Hg2SSe (space group P3m1) / PET-OMat-S (machine-learned potential) / bulk modulus B_0 45 GPa
ordered Sn0.2Ge0.4Si0.4 (space group R3m, No. 160) / PET-OMAD-S (machine-learned potential) / bulk modulus B_0 65 GPa
CdPbP2 (space group R3m) / PET-MAD-S 1.6 (machine-learned potential) / bulk modulus B_0 54 GPa
Sr2ZrSnO6 (space group Amm2) / MACE-MPA-0 (machine-learned potential) / bulk modulus B_0 134 GPa